Simulation summary

We ran r2SCAN+rVV10 on a Pca2_1 Hf0.5Zr0.5O2 (011) slab in vacuum (8 cation layers) (polar axis c, Hf and Zr in alternate planes, with 1 × (F⁻ added on the positive face and O replaced by F on the negative face) per 37 Å² cell) (remark: not checked against measurements) and found that its ⟨q_Bader⟩ of cations in cation layer 7 (numbered from the surface that P points to) is 2.69 e and its ⟨q_Bader⟩ of cations in cation layer 8 (numbered from the surface that P points to) is 2.62 e.